Task: estimate the DFT (r2SCAN) result for GaIr4Zr2Si3 (P-4m2).
Answer: nearest neighbours (Ir–Si) 2.27 Å, nearest neighbours (Ir–Ga) 2.43 Å and nearest neighbours (Zr–Ir) 3.05 Å

Task: estimate the DFT (r2SCAN) result for SnHf2C (R-3m).
Answer: nearest neighbours (Hf–C) 2.28 Å and nearest neighbours (Hf–Sn) 3.09 Å

Q: What does r²SCAN+rVV10 give for C6H4N2S2 (P21/c)?
A: The nearest neighbours (C–H) is 1.08 Å, the nearest neighbours (C–N) is 1.31 Å, the nearest neighbours (C–C) is 1.38 Å and the nearest neighbours (C–S) is 1.72 Å.

Task: estimate the DFT (r2SCAN) result for Pd3YBa4O12 (R-3m).
Answer: nearest neighbours (Pd–O) 1.94 Å, nearest neighbours (Y–O) 2.18 Å and nearest neighbours (Ba–O) 2.93 Å

Task: estimate the r²SCAN+rVV10 result for B5H9 (I4mm).
Answer: nearest neighbours (B–H) 1.18 Å

Task: estimate the r²SCAN+U+rVV10 result for CuRb2Br2Cl2 (Cmce).
Answer: nearest neighbours (Cu–Cl) 2.26 Å, nearest neighbours (Cu–Br) 2.53 Å and nearest neighbours (Rb–Cl) 3.34 Å

Task: estimate the DFT (r2SCAN) result for ScY2SbO7 (Imma).
Answer: nearest neighbours (Sb–O) 1.96 Å, nearest neighbours (Sc–O) 2.09 Å and nearest neighbours (Y–O) 2.20 Å

Q: What does r²SCAN+rVV10 give for Rb2NaNbTe4 (I-42m)?
A: The nearest neighbours (Nb–Te) is 2.63 Å, the nearest neighbours (Na–Te) is 3.13 Å and the nearest neighbours (Rb–Te) is 3.62 Å.